DFT results

* Ga2 N1 Ti3 in P4$_{1}$32, neutral V$_{Ga}$ defect, pure-element reservoirs, 24-atom supercell: DFT (LDA) (remark: doubtful: it includes the strain energy of another functional's geometry) formation energy 2.72 eV
* As3 Cd2 K1 Mg2 in R$\bar{3}$m, neutral V$_{K}$ defect, pure-element reservoirs, 32-atom supercell: DFT-PBEsol formation energy 2.22 eV
* Cd8 S1 Se7 in P3m1, neutral V$_{Cd}$ defect (site 6 of 8), pure-element reservoirs, 48-atom supercell: DFT-r2SCAN formation energy 3.92 eV
* Al4 Rh3 in R$\bar{3}$m, neutral V$_{Al}$ defect (13-fold site), Rh-rich limit, 28-atom supercell: PET-MAD-S 1.6 (machine-learned potential) formation energy 1.52 eV
* Cu1 Rh3 Sc4 in P4/mmm, neutral V$_{Cu}$ defect, pure-element reservoirs, 32-atom supercell: DFT-PBEsol (remark: doubtful) formation energy 1.18 eV
* Hf1 P3 Y2 in I4/mmm, neutral V$_{Hf}$ defect, pure-element reservoirs, 30-atom supercell: DFT-HSE06 (remark: doubtful: it includes the strain energy of another functional's geometry) formation energy 3.57 eV
* Al1 In1 N2 in Pmn2$_{1}$, neutral V$_{In}$ defect (site 1 of 2), pure-element reservoirs, 32-atom supercell: r²SCAN+D4 formation energy 6.09 eV
* Ir4 Rh1 in R$\bar{3}$m, neutral O$_{i}$ defect, Rh-rich limit, 35-atom supercell: DFT-PBEsol formation energy 1.73 eV
* La2 Mg1 O1 Y1 in P4/mmm, neutral Y$_{La}$ defect, pure-element reservoirs, 30-atom supercell: DFT-HSE06 (remark: doubtful: it includes the strain energy of another functional's geometry) formation energy 0.05 eV
* Ba6 In1 Mg2 in Fmmm, neutral V$_{Ba}$ defect (next to 9 Ba, 1 In and 3 Mg), pure-element reservoirs, 27-atom supercell: BEEF-vdW (remark: doubtful: it includes the strain energy of another functional's geometry) formation energy 1.47 eV
* Co5Ni2Al7 in P-1, neutral Al-on-Co antisite (site 1 of 3), 28-atom cell, from the pure elements: DFT-PBEsol (remark: doubtful: it relaxed to a cell whose proportions differ from the given one's by over 8%) formation energy 1.57 eV
* In6P2As3Sb in P-4m2, neutral In-on-As antisite (site 2 of 2), 24-atom cell, from the pure elements: PET-OMat-S (machine-learned potential) formation energy 1.89 eV
* Al2 Cu4 Mn1 Zn1 in P4/mmm, neutral V$_{Mn}$ defect, pure-element reservoirs, 32-atom supercell: PET-OMat-S (machine-learned potential) formation energy 0.87 eV
* B4 Hf1 Ir3 in P6$_{3}$/m, neutral Hf$_{Ir}$ defect, pure-element reservoirs, 32-atom supercell: r²SCAN+D3(BJ) formation energy 0.36 eV
* Pt1 Si2 Zr2 in Immm, neutral Zr$_{Si}$ defect, pure-element reservoirs, 35-atom supercell: r²SCAN+SOC (remark: doubtful: it includes the strain energy of another functional's geometry) formation energy 3.50 eV
* Ca2AgCu4As3 in P-4m2, neutral Ca vacancy, 30-atom cell, from the pure elements: DFT-r2SCAN formation energy 3.25 eV
* CsMg2Zn2As3 in P-4m2, neutral Ar interstitial, 32-atom cell, from the pure elements: DFT-HSE06 (remark: doubtful: it includes the strain energy of another functional's geometry) formation energy 2.59 eV
* Cd4 S5 Te1 Zn2 in P3m1, neutral V$_{Zn}$ defect (next to 4 S), pure-element reservoirs, 36-atom supercell: DFT-r2SCAN formation energy 3.97 eV
* Al2 As3 Ga1 in Pm, neutral V$_{As}$ defect (site 1 of 6), pure-element reservoirs, 24-atom supercell: optB88-vdW (remark: doubtful: it includes the strain energy of another functional's geometry) formation energy 3.03 eV
* Ge2 Ni1 Pt1 Ti2 in Pm, neutral V$_{Ge}$ defect (site 4 of 8), pure-element reservoirs, 48-atom supercell: DFT-PBEsol formation energy 4.08 eV
* Al4 As4 B3 P3 in R3m, neutral V$_{P}$ defect (site 1 of 3), pure-element reservoirs, 56-atom supercell: PET-OMat-S+D3(BJ) (machine-learned potential) formation energy 3.09 eV
* Al1 Hf1 Pd5 in P4/mmm, neutral Hf$_{Al}$ defect, pure-element reservoirs, 56-atom supercell: PET-MAD-S 1.6 (machine-learned potential) formation energy 1.39 eV
* Al2 Sc1 Si1 in I$\bar{4}$m2, neutral V$_{Sc}$ defect, pure-element reservoirs, 36-atom supercell: OFR2 (remark: doubtful: it includes the strain energy of another functional's geometry) formation energy 2.06 eV
* F6 Mo1 V1 in R$\bar{3}$, neutral Mo$_{V}$ defect, pure-element reservoirs, 32-atom supercell: DFT (LDA) (remark: doubtful: it includes the strain energy of another functional's geometry) formation energy 2.56 eV